Simulation summary

formula, symmetry, case, functional, remark, result
Ba2TaSnO6, "P4/mmm, #123", +1.5% uniaxial deformation along [110], HSE, -, frequency of the lowest Γ-point optical mode (negative values denote imaginary frequencies) 44.16 cm-1
CsRbHCl, "R3m, #160", "(0001) biaxial strain, ε = +0.8%", HSE, -, calculated bandgap energy 4.22 eV
Cu2Te2S, C2/m, +3% biaxial strain in the (001) plane, SOGGA, -, volume per atom 21.7 Å3/atom
RuCu, "P4/mmm, #123", same cell size and shape as RuIr, WC, doubtful, magnetic moment per atom 0.00 μ_B/atom
TlNaAg2Se2, "P-3m1, #164", -, SCAN, doubtful: it includes the strain energy of another functional's geometry, ΔHf -0.46 eV atom⁻¹
Pb2LaTaO6, "R-3, #148", -, SevenNet-0 (machine-learned potential), -, volume per atom 16.1 Å3/atom
Ta4Nb4MnFe, Cmmm, -, GGA-PBEsol, doubtful: it relaxed to a cell whose proportions differ from the given one's by over 8%, "density of states N(E) averaged over approximately EF ± 0.4 eV 0.852 states/eV per atom; maximum zone-centre vibrational frequency of the computational cell 254.3 cm-1; E_mix (ref. Ta2Nb2Mn and Ta2Nb2Fe, both I4/mmm) 0.492 meV atom⁻¹"
Ru2AgCu5, "P4/mmm, #123", -, r2SCAN+SOC, -, density of states N(E) averaged over approximately EF ± 0.2 eV 0.494 states/eV per atom